Relaxed structures from a DFT study of interstitial Be at the As core of the 30° Shockley partial in GaAs (F-43m)

They can include metastable forms and reference structures, such as a clean host or a free molecule. Learned potentials proposed many of the starting structures, and made any amorphous part.

The defect in the dipole's cell (As288BeGa288, charge -2), relaxed in r2SCAN:
577
Lattice="21.4436 -19.6645 0.9696 20.3312 19.6645 -0.8532 0 0 16.0337" pbc="T T T"
Ga 12.538 6.961 -0.269
As 12.518 9.427 -0.331
Ga 28.74 10.24 -0.315
As 17.216 6.129 -0.166
As 24.169 6.118 -0.153
Ga 26.473 6.939 -0.214
As 19.498 9.387 -0.161
As 26.443 9.39 -0.227
Ga 14.848 10.227 -0.218
Ga 21.813 10.194 -0.165
As 14.859 12.684 -0.197
Ga 24.113 13.447 -0.181
As 21.931 2.844 -0.064
Ga 17.282 3.674 -0.098
Ga 24.232 3.666 -0.095
Ga 19.531 6.934 -0.143
As 21.802 12.644 -0.137
Ga 17.189 13.489 -0.133
As 17.238 15.943 -0.051
As 24.112 15.894 -0.116
Ga 15.136 0.41 0.029
Ga 22.042 0.39 0.049
Ga 19.567 16.77 -0.032
As 12.855 -0.421 0.071
Ga 8.32 0.414 0.064
Ga 12.942 -2.874 0.216
Ga 26.86 -2.868 0.249
As 10.654 -3.718 0.309
As 29.298 -6.946 0.431
Ga 10.695 -6.164 0.381
As 31.639 -3.588 0.404
Ga 31.624 -6.07 0.513
As 8.395 -6.99 0.554
Ga 6.097 -3.031 0.605
Ga 33.994 -2.805 0.863
As 6.175 -0.581 0.925
Ga 3.942 0.427 0.92
As 41.182 -0.432 1.102
Ga 38.908 0.413 1.162
As 34.155 -0.362 1.277
As 4.309 2.851 1.273
Ga 34.497 3.755 1.505
As 6.692 6.076 1.528
As 34.536 6.198 1.528
Ga 6.707 3.588 1.558
Ga 9.022 6.93 1.633
Ga 11.342 10.259 1.647
As 32.198 2.994 1.671
Ga 29.921 7.001 1.655
As 29.903 9.438 1.663
As 11.482 2.851 1.794
Ga 13.791 3.687 1.849
Ga 27.689 3.676 1.848
As 13.724 6.147 1.761
As 27.636 6.132 1.782
Ga 16.045 6.953 1.826
As 16.018 9.41 1.799
As 22.975 9.384 1.836
Ga 18.34 10.215 1.842
Ga 25.285 10.202 1.787
As 25.272 12.649 1.81
As 25.394 2.848 1.914
As 18.456 2.854 1.926
Ga 20.764 3.665 1.929
As 20.699 6.118 1.869
Ga 23.009 6.933 1.852
As 18.344 12.671 1.872
Ga 20.664 13.483 1.881
Ga 23.021 16.767 1.928
As 30.039 -0.414 1.956
Ga 18.582 0.402 2.047
Ga 25.522 0.395 2.017
As 20.702 15.938 1.957
As 9.462 -0.457 2.053
As 16.288 -0.413 2.058
As 23.225 -0.433 2.058
Ga 11.721 0.407 2.067
As 18.74 -16.789 2.218
Ga 21.063 -15.969 2.204
As 14.101 -3.69 2.226
As 21.046 -3.697 2.193
Ga 16.397 -2.866 2.178
Ga 23.359 -2.887 2.205
As 21.123 -13.512 2.277
Ga 16.511 -12.666 2.313
Ga 23.451 -12.706 2.312
As 16.511 -10.216 2.324
As 23.466 -10.247 2.323
Ga 18.822 -9.41 2.298
As 18.794 -6.957 2.268
As 25.777 -6.98 2.34
Ga 21.108 -6.151 2.269
Ga 14.155 -6.14 2.3
As 28.052 -3.688 2.299
Ga 9.502 -2.913 2.314
Ga 30.37 -2.826 2.33
Ga 11.88 -9.412 2.404
Ga 25.794 -9.442 2.394
As 11.855 -6.967 2.378
Ga 28.098 -6.146 2.406
Ga 32.164 0.655 2.375
As 30.465 -10.258 2.533
As 32.795 -6.93 2.554
Ga 7.245 -6.191 2.585
As 7.228 -3.753 2.617
Ga 35.136 -6.145 2.766
As 35.183 -3.688 2.846
Ga 37.538 -2.888 2.935
As 2.83 -0.431 2.926
Ga 0.549 0.409 3.014
As 37.774 -0.435 3.149
Ga 35.497 0.37 3.245
As 35.625 2.859 3.459
Ga 33.385 7.019 3.544
As 7.938 2.813 3.619
Ga 10.258 3.663 3.746
Ga 31.094 3.851 3.683
As 10.219 6.128 3.667
As 31.063 6.265 3.664
Ga 12.538 6.965 3.74
As 12.518 9.431 3.678
Ga 28.748 10.225 3.688
As 28.852 2.859 3.84
As 17.216 6.131 3.846
Ga 26.477 6.946 3.791
As 19.502 9.391 3.848
As 26.444 9.394 3.78
Ga 14.846 10.235 3.792
Ga 21.817 10.205 3.845
As 14.853 12.694 3.814
Ga 24.128 13.476 3.832
As 21.931 2.844 3.944
As 14.97 2.862 3.884
Ga 17.281 3.675 3.915
Ga 24.23 3.663 3.913
As 24.174 6.117 3.854
Ga 19.532 6.937 3.867
As 21.815 12.657 3.873
Ga 17.184 13.494 3.881
As 24.149 15.925 3.899
Ga 8.242 0.372 3.97
Ga 15.125 0.408 4.049
Ga 22.054 0.39 4.048
Ga 28.915 0.377 3.982
As 17.229 15.948 3.968
Ga 19.559 16.775 3.981
As 12.842 -0.42 4.102
As 19.754 -0.423 4.063
As 26.632 -0.431 4.063
As 22.213 -16.795 4.2
Ga 17.592 -15.965 4.24
Ga 24.56 -15.981 4.242
As 17.565 -3.686 4.192
As 24.537 -3.712 4.236
Ga 12.94 -2.874 4.226
Ga 19.87 -2.875 4.181
As 17.654 -13.505 4.302
As 24.615 -13.52 4.32
Ga 19.97 -12.694 4.288
As 19.979 -10.236 4.303
Ga 15.352 -9.397 4.332
Ga 22.3 -9.431 4.322
As 22.276 -6.974 4.287
As 15.32 -6.949 4.303
Ga 24.598 -6.168 4.328
Ga 17.627 -6.137 4.265
As 10.655 -3.714 4.325
Ga 26.85 -2.876 4.268
As 13.044 -10.204 4.4
As 26.971 -10.25 4.421
As 29.303 -6.941 4.439
Ga 10.696 -6.159 4.389
As 31.655 -3.586 4.409
Ga 26.954 -12.717 4.454
Ga 29.3 -9.416 4.511
Ga 31.63 -6.069 4.52
As 8.402 -7.001 4.559
Ga 6.116 -2.888 4.682
Ga 34.032 -2.844 4.857
Ga 3.991 0.432 4.944
Ga 32.248 0.652 4.857
As 6.218 -0.459 5.021
As 41.156 -0.426 5.121
Ga 38.87 0.412 5.196
As 34.367 -0.429 5.272
As 4.288 2.872 5.275
Ga 6.665 3.662 5.523
Ga 34.518 3.762 5.478
As 6.676 6.124 5.51
As 34.543 6.204 5.525
As 32.236 2.977 5.633
Ga 9.017 6.927 5.642
Ga 29.918 7.007 5.694
As 29.904 9.44 5.682
Ga 11.339 10.257 5.657
As 11.464 2.838 5.793
Ga 27.681 3.681 5.826
As 13.714 6.139 5.77
As 27.632 6.135 5.789
Ga 16.036 6.948 5.835
As 16.013 9.404 5.805
As 22.974 9.382 5.843
Ga 18.336 10.209 5.849
Ga 25.283 10.202 5.796
As 25.27 12.647 5.819
As 25.388 2.848 5.922
As 18.457 2.853 5.936
Ga 13.772 3.68 5.86
Ga 20.764 3.663 5.939
As 20.699 6.117 5.877
Ga 23.009 6.931 5.858
As 18.343 12.663 5.877
Ga 20.662 13.481 5.887
Ga 23.017 16.771 5.928
As 9.405 -0.448 6.043
As 30.242 -0.354 5.952
As 20.7 15.934 5.96
As 16.293 -0.415 6.067
As 23.199 -0.437 6.077
Ga 11.668 0.398 6.098
Ga 18.586 0.4 6.053
Ga 25.485 0.393 6.05
As 18.733 -16.789 6.231
Ga 21.062 -15.972 6.219
As 14.101 -3.691 6.235
As 21.04 -3.699 6.202
Ga 16.395 -2.867 6.186
Ga 23.352 -2.889 6.215
As 21.125 -13.514 6.288
Ga 16.516 -12.661 6.316
Ga 23.456 -12.71 6.329
As 16.511 -10.212 6.33
As 23.47 -10.248 6.336
Ga 18.822 -9.408 6.306
As 18.791 -6.956 6.276
Ga 21.105 -6.152 6.279
Ga 14.154 -6.139 6.308
As 28.076 -3.669 6.305
Ga 9.494 -2.885 6.33
Ga 30.399 -2.787 6.329
Ga 11.879 -9.407 6.416
Ga 25.8 -9.444 6.415
As 11.854 -6.964 6.389
As 25.787 -6.978 6.354
Ga 28.109 -6.133 6.415
As 30.464 -10.26 6.543
As 32.791 -6.931 6.566
Ga 7.245 -6.195 6.584
As 7.234 -3.769 6.626
Ga 35.129 -6.145 6.785
As 35.167 -3.686 6.88
As 2.823 -0.433 6.918
Ga 37.516 -2.876 6.951
Ga 0.56 0.407 7.014
As 37.689 -0.415 7.19
Ga 7.361 0.266 7.215
Ga 35.401 0.451 7.327
As 7.812 2.737 7.509
As 35.606 2.91 7.478
Ga 33.383 6.999 7.549
Ga 10.182 3.558 7.74
Ga 31.094 3.728 7.67
As 10.18 6.056 7.671
As 31.083 6.178 7.662
Ga 12.502 6.926 7.748
As 12.502 9.403 7.685
Ga 28.743 10.231 7.693
As 28.822 2.88 7.838
Ga 26.473 6.938 7.801
As 26.443 9.387 7.787
Ga 14.834 10.212 7.799
As 14.85 12.673 7.819
Ga 24.114 13.468 7.838
Ga 28.997 0.435 7.915
As 14.962 2.856 7.889
Ga 17.272 3.671 7.922
Ga 24.232 3.665 7.922
As 17.211 6.126 7.852
As 24.168 6.116 7.863
Ga 19.528 6.932 7.874
As 19.495 9.385 7.856
Ga 21.81 10.196 7.852
As 21.804 12.646 7.88
Ga 17.18 13.482 7.882
As 24.132 15.907 7.902
As 26.699 -0.42 8.04
As 21.931 2.842 7.954
As 17.229 15.937 7.964
Ga 19.556 16.766 7.98
As 12.834 -0.422 8.112
As 19.745 -0.426 8.076
Ga 15.113 0.403 8.052
Ga 22.04 0.388 8.065
As 22.217 -16.799 8.211
As 17.56 -3.689 8.202
As 24.544 -3.705 8.242
Ga 12.926 -2.873 8.229
Ga 19.865 -2.878 8.191
Ga 17.592 -15.958 8.254
Ga 24.57 -15.996 8.263
As 17.651 -13.499 8.312
As 24.619 -13.533 8.339
Ga 19.969 -12.691 8.297
As 19.98 -10.234 8.311
Ga 15.347 -9.403 8.341
Ga 22.301 -9.429 8.332
As 15.315 -6.954 8.313
As 22.279 -6.971 8.295
Ga 24.601 -6.164 8.336
Ga 17.622 -6.14 8.275
As 10.643 -3.707 8.344
Ga 26.86 -2.868 8.268
As 26.975 -10.274 8.443
As 13.039 -10.219 8.407
As 29.298 -6.946 8.45
Ga 10.693 -6.145 8.396
As 31.639 -3.588 8.422
Ga 26.965 -12.752 8.485
Ga 29.296 -9.422 8.521
Ga 31.624 -6.071 8.531
As 8.404 -7.008 8.557
Ga 6.087 -2.872 8.645
Ga 33.994 -2.805 8.88
Ga 4.034 0.317 8.946
As 41.164 -0.435 9.107
As 6.263 -0.521 9.19
Ga 38.898 0.413 9.172
As 34.156 -0.362 9.291
As 4.269 2.791 9.293
Ga 6.656 3.507 9.517
Ga 34.497 3.756 9.521
As 6.689 6.019 9.536
As 34.534 6.2 9.543
Ga 9.007 6.901 9.642
As 32.198 2.996 9.688
Ga 29.922 6.997 9.671
As 29.904 9.432 9.676
Ga 11.333 10.246 9.662
As 11.433 2.782 9.794
As 13.703 6.12 9.774
As 27.635 6.13 9.797
Ga 16.025 6.936 9.841
As 16.005 9.395 9.815
Ga 25.278 10.191 9.8
As 25.265 12.631 9.82
As 9.323 -0.498 9.932
As 25.394 2.847 9.931
As 18.452 2.85 9.942
Ga 13.736 3.655 9.854
Ga 20.759 3.66 9.945
Ga 27.689 3.676 9.865
As 20.695 6.113 9.884
Ga 23.005 6.925 9.867
As 22.969 9.374 9.85
Ga 18.328 10.203 9.857
As 18.331 12.659 9.887
Ga 20.65 13.472 9.892
Ga 22.995 16.755 9.926
As 30.04 -0.414 9.973
Ga 25.521 0.394 10.033
As 20.681 15.925 9.97
As 16.284 -0.416 10.074
As 23.224 -0.434 10.074
Ga 11.581 0.308 10.101
Ga 18.576 0.398 10.063
As 18.739 -16.79 10.236
Ga 21.063 -15.971 10.223
As 14.094 -3.689 10.241
As 21.044 -3.697 10.209
Ga 16.389 -2.868 10.195
Ga 23.357 -2.887 10.222
As 21.125 -13.514 10.296
Ga 16.51 -12.665 10.329
Ga 23.455 -12.712 10.335
As 23.467 -10.252 10.346
As 16.508 -10.215 10.34
Ga 18.82 -9.409 10.314
As 18.791 -6.957 10.284
Ga 21.106 -6.151 10.286
Ga 14.151 -6.137 10.317
As 28.051 -3.69 10.317
Ga 30.369 -2.826 10.347
Ga 25.798 -9.453 10.424
Ga 11.878 -9.409 10.419
As 11.851 -6.966 10.393
As 25.779 -6.989 10.364
Ga 28.097 -6.148 10.425
Ga 9.51 -2.857 10.376
Ga 32.165 0.655 10.391
As 30.459 -10.279 10.548
As 32.791 -6.94 10.57
Ga 7.247 -6.229 10.58
As 7.253 -3.82 10.565
Ga 35.131 -6.151 10.782
As 35.179 -3.693 10.862
As 2.754 -0.444 10.91
Ga 37.533 -2.891 10.95
Ga 0.503 0.407 11.026
As 37.77 -0.437 11.164
Ga 35.495 0.369 11.261
As 35.623 2.859 11.476
As 7.923 2.745 11.607
Ga 33.383 7.019 11.56
Ga 10.238 3.626 11.745
Ga 31.093 3.852 11.702
As 10.207 6.098 11.678
As 31.061 6.266 11.683
As 12.511 9.417 11.693
Ga 28.749 10.207 11.704
Ga 12.524 6.947 11.754
Ga 26.476 6.94 11.807
As 26.441 9.386 11.794
Ga 14.839 10.225 11.807
As 14.847 12.686 11.83
Ga 24.103 13.433 11.838
Ga 8.264 0.298 11.944
As 14.955 2.853 11.887
As 28.852 2.859 11.857
Ga 17.267 3.667 11.925
Ga 24.229 3.661 11.929
As 17.207 6.122 11.858
As 24.171 6.113 11.869
Ga 19.524 6.927 11.881
As 19.491 9.379 11.862
Ga 21.805 10.185 11.858
As 21.793 12.632 11.885
Ga 17.178 13.487 11.896
As 24.099 15.872 11.899
Ga 28.914 0.377 11.998
As 21.929 2.842 11.959
As 17.221 15.942 11.986
Ga 19.549 16.768 11.994
As 12.841 -0.434 12.102
As 19.754 -0.424 12.078
As 26.632 -0.431 12.08
Ga 15.116 0.402 12.065
Ga 22.053 0.389 12.064
As 22.207 -16.802 12.223
As 17.563 -3.687 12.208
Ga 19.868 -2.876 12.197
Ga 17.59 -15.965 12.257
Ga 24.566 -16.004 12.251
As 17.652 -13.505 12.319
As 24.617 -13.542 12.344
Ga 19.968 -12.694 12.304
As 19.977 -10.236 12.32
Ga 15.349 -9.396 12.349
Ga 22.298 -9.431 12.34
As 22.275 -6.974 12.304
As 15.318 -6.949 12.32
Ga 24.597 -6.169 12.345
Ga 17.625 -6.137 12.283
As 10.661 -3.742 12.348
As 24.536 -3.712 12.253
Ga 12.938 -2.88 12.251
Ga 26.849 -2.876 12.284
As 26.978 -10.292 12.445
As 13.041 -10.204 12.416
Ga 10.697 -6.177 12.415
As 31.653 -3.59 12.426
Ga 26.97 -12.777 12.477
Ga 29.297 -9.431 12.525
As 29.301 -6.952 12.455
Ga 31.627 -6.075 12.536
As 8.404 -7.025 12.565
Ga 6.076 -3.045 12.561
As 6.122 -0.617 12.763
Ga 34.031 -2.846 12.874
Ga 3.923 0.394 12.9
Ga 32.249 0.651 12.874
As 41.131 -0.432 13.139
Ga 38.852 0.411 13.219
As 34.368 -0.431 13.291
As 4.297 2.821 13.292
Ga 6.697 3.548 13.541
Ga 34.517 3.761 13.495
As 34.542 6.203 13.542
As 6.694 6.043 13.553
As 32.235 2.977 13.651
Ga 9.019 6.913 13.652
Ga 29.916 7.008 13.716
As 29.901 9.441 13.708
Ga 11.337 10.252 13.671
As 11.464 2.832 13.807
Ga 27.681 3.681 13.844
As 13.716 6.135 13.783
As 27.631 6.135 13.808
Ga 16.037 6.945 13.849
As 16.012 9.402 13.821
Ga 25.281 10.19 13.811
As 25.263 12.634 13.829
As 25.387 2.848 13.94
As 18.454 2.852 13.947
Ga 13.774 3.674 13.867
As 20.697 6.114 13.892
Ga 23.007 6.926 13.873
As 22.97 9.376 13.858
Ga 18.336 10.206 13.865
As 18.34 12.661 13.894
Ga 20.659 13.473 13.901
Ga 23.01 16.753 13.935
As 30.242 -0.355 13.968
Ga 20.762 3.661 13.953
As 20.694 15.929 13.975
As 9.392 -0.463 14.078
As 16.3 -0.417 14.079
As 23.199 -0.435 14.093
Ga 11.676 0.383 14.086
Ga 18.591 0.4 14.069
Ga 25.485 0.394 14.067
As 18.729 -16.791 14.249
Ga 21.057 -15.971 14.233
As 21.04 -3.698 14.218
Ga 16.4 -2.869 14.206
Ga 23.352 -2.887 14.231
As 21.122 -13.514 14.305
Ga 16.515 -12.662 14.333
Ga 23.454 -12.713 14.34
As 16.51 -10.213 14.347
Ga 18.821 -9.408 14.322
As 18.791 -6.956 14.292
Ga 21.104 -6.151 14.295
Ga 14.158 -6.143 14.329
As 14.106 -3.695 14.255
As 28.075 -3.672 14.321
Ga 9.502 -2.912 14.336
Ga 30.398 -2.789 14.345
As 23.469 -10.251 14.352
Ga 25.803 -9.454 14.424
Ga 11.881 -9.417 14.438
As 11.859 -6.976 14.411
As 25.788 -6.985 14.367
Ga 28.108 -6.136 14.429
As 30.462 -10.271 14.558
As 32.79 -6.935 14.582
Ga 7.247 -6.236 14.586
As 7.229 -3.803 14.575
Ga 35.129 -6.147 14.802
As 35.166 -3.688 14.898
Be 6.238 -0.706 14.86
As 2.806 -0.438 14.928
Ga 37.515 -2.878 14.971
Ga 0.536 0.408 15.022
As 37.687 -0.417 15.217
Ga 35.399 0.45 15.348
As 35.604 2.909 15.495
Ga 33.384 6.995 15.568
As 7.947 2.808 15.651
Ga 31.093 3.727 15.688
As 10.218 6.121 15.692
As 31.083 6.178 15.682
Ga 10.278 3.657 15.772
Ga 28.997 0.435 15.931
As 14.972 2.862 15.902
As 28.822 2.88 15.856
As 19.748 -0.424 16.094
As 26.699 -0.42 16.056
As 22.219 -16.8 16.226
As 17.566 -3.689 16.22
Ga 19.87 -2.877 16.208
Ga 17.589 -15.958 16.271
Ga 24.574 -15.996 16.261
As 17.649 -13.5 16.329
As 24.62 -13.535 16.35
Ga 19.966 -12.69 16.312
As 19.979 -10.233 16.327
Ga 22.3 -9.427 16.344
As 15.32 -6.957 16.331
As 22.279 -6.97 16.309
Ga 24.601 -6.162 16.347
Ga 17.626 -6.141 16.293
As 24.544 -3.704 16.256
As 13.042 -10.224 16.427
Ga 15.349 -9.406 16.359
Ga 26.968 -12.758 16.49
As 26.976 -10.279 16.453
Ga 29.297 -9.422 16.534
